{"formula": "AgZnPO4", "sg": "I-4", "xc": "PBEsol+U", "static εr": 7.1}
{"formula": "ordered RbNa₀.₅Li₀.₅ZnO₂", "sg": "Cm", "xc": "DFT (r2SCAN)", "static εr": 10.1}
{"formula": "pyrite-type SiN₂", "case": "+1.5% uniaxial strain along [110], other dimensions held", "xc": "DFT (PBEsol)", "lowest optical-branch frequency at the BZ center (negative for an imaginary mode) [cm⁻¹]": 395.4, "mean clamped-ion dielectric constant": 5.633, "directionally averaged long-wavelength refractive index": 2.373}
{"formula": "YAu2Al", "sg": "Fm-3m", "case": "on the lattice of YAu2In", "xc": "hybrid DFT (HSE06)", "lowest optical-branch frequency at the BZ center (negative for an imaginary mode) [cm⁻¹]": 50.14}
{"formula": "In₃AlN₃P", "sg": "P3m1", "xc": "PET-OMat-S (machine-learned potential)", "formation energy from the elements [eV per atom]": -0.16}
{"formula": "RuWCN", "sg": "I4₁md", "case": "on the lattice of TiWCN", "xc": "r2SCAN+SOC", "N(E) within ~0.2 eV of EF [states/eV per atom]": 0.848}
{"formula": "BeZn₃S₂TeSe", "sg": "Amm2", "xc": "PBEsol+U", "average electron effective mass [m_e]": 0.21}
{"formula": "Rb₃CdH₅", "sg": "I4/mcm", "xc": "DFT (r2SCAN)", "ρ_calc [g/cc]": 3.229, "average nearest-neighbor distance [Å]": 2.320, "unit-cell edge length a [Å]": 7.959, "lattice parameter c [Å]": 12.14, "first-shell ⟨d⟩ at the Rb site [Å]": 3.117}
{"formula": "Mn₂CoSn", "sg": "F4̄3m", "case": "-1% biaxial strain in the (111) plane", "xc": "MACE-MPA-0 (machine-learned potential)", "volume [Å3/atom]": 13.6}
{"formula": "Mg2ZnSSeTe", "sg": "C2", "xc": "hybrid DFT (HSE06)", "ρ_calc [g/cc]": 3.744, "average nearest-neighbor distance [Å]": 2.506, "unit-cell edge length a [Å]": 5.976, "b-axis lattice constant [Å]": 17.56, "lattice parameter c [Å]": 5.960, "lattice parameter β (conventional cell) [deg]": 90.11}
{"formula": "ordered Mg₀.₇₅Cd₀.₂₅Se", "sg": "R3̄m", "case": "on the lattice of Mg3ZnSe4", "xc": "LDA+U", "theoretical energy gap [eV]": 0.92}
{"formula": "PbCdSSe", "sg": "P6₃mc", "xc": "HISS", "volume [Å3/atom]": 31.8}